When Co2Ni3Ag (P4/mmm) (+0.75% biaxial strain in the (001) plane) is calculated with LDA, the D(E) averaged from about 0.2 eV below to about 0.2 eV above E_F is 1.097 states/eV per atom, the DOS spin polarization near E_F is -73.02 % and the largest local magnetic moment (spin contribution) is 1.801 μ_B. When TiHf2NbC4 (Pmm2) (in the unit cell of TiTa2NbC4) is calculated with PBEsol, the D(E) averaged from about 0.2 eV below to about 0.2 eV above E_F is 0.230 states/eV per atom. We ran TASK on B20 NiSi (uniaxially strained by +1.2% along [111]) and found that its D(E) averaged from about 0.2 eV below to about 0.2 eV above E_F is 0.289 states/eV per atom. We ran LDA on AuAg2Zn (P4/mmm) and found that its D(E) averaged from about 0.2 eV below to about 0.2 eV above E_F is 0.288 states/eV per atom and its average Fermi velocity is 11.17 10⁵ m/s. We ran r2SCAN+rVV10 on Zr2V2CN3 (Cmmm) and found that its D(E) averaged from about 0.2 eV below to about 0.2 eV above E_F is 0.483 states/eV per atom. We ran HSE06 on PtAu2Zn3 (P4/mmm) and found that its D(E) averaged from about 0.2 eV below to about 0.2 eV above E_F is 0.227 states/eV per atom. We ran PBEsol on Sr2RuAuSi2 (P-4m2) and found that its D(E) averaged from about 0.2 eV below to about 0.2 eV above E_F is 0.408 states/eV per atom, its shear modulus (VRH average) is 30.14 GPa, its isotropic Young's modulus in the Voigt–Reuss–Hill (VRH) scheme is 69.94 GPa, its elastic stiffness coefficient c11 is 122.3 GPa, its elastic stiffness coefficient c12 is 46.44 GPa and its elastic stiffness coefficient c13 is 23.01 GPa. We ran r2SCAN+SOC on BaAg2Si2 (I4/mmm) (+2% biaxial strain parallel to (110), zero out-of-plane strain) and found that its D(E) averaged from about 0.2 eV below to about 0.2 eV above E_F is 0.355 states/eV per atom, its E_strain is 8.606 meV per atom and its mean in-plane stress (negative in compression) is 2.993 GPa. When Ta3VRh4 (I4/mmm) is calculated with HSE06, the D(E) averaged from about 0.2 eV below to about 0.2 eV above E_F is 0.620 states/eV per atom. We ran PBEsol on SrNiRuGe2 (I-4m2) (+3% biaxial strain parallel to (001)) and found that its D(E) averaged from about 0.2 eV below to about 0.2 eV above E_F is 0.555 states/eV per atom, its E_strain is 17.40 meV per atom and its mean in-plane stress (negative in compression) is 4.485 GPa. When LaPd3Au2 (P6/mmm) (in the unit cell of SrPd3Au2) is calculated with HISS, the D(E) averaged from about 0.2 eV below to about 0.2 eV above E_F is 0.226 states/eV per atom. We ran HSE06 on K3O4Br (I4/mmm) and found that its D(E) averaged from about 0.2 eV below to about 0.2 eV above E_F is 1.242 states/eV per atom.